Computed values

Calculations on tetragonal BST 50/50 (space group P4/mmm) (+1.5% biaxial strain in the (001) plane) with GGA-PBE yield an effective mass of electrons of 0.58 m_e.
Calculations on monoclinic CoPd$_{3}$Si$_{4}$ (space group Pm) with r²SCAN yield a theoretical VBM–CBM gap of 0.00 eV.